First-principles data

Compound; Symmetry; System; Functional; Remark; ω_max(Γ) [cm^-1]
AgGa2AsS2; I-4m2; at 1 GPa; r2SCAN; without LO-TO splitting; 349
Ga5P2Sb3; R3m; -; PET-MAD-S 1.6 (machine-learned potential); without LO-TO splitting; 358
Nb2Pd; I4/mcm; -2.4% biaxial strain in the (001) plane, other dimensions held; PBEsol; without LO-TO splitting; 315
AuSn; P-6m2; -; PBEsol; without LO-TO splitting; 118